{"compound": "4H-SiC", "system": "H_C defect, lattice site of multiplicity 2 and Wyckoff letter a, bonded to 4 Si, bond lengths averaging 1.89 Å", "method": "hybrid DFT (HSE06)", "luminescence band width at 300 K for capture of a hole by the defect with charge 0 [eV]": 0.45}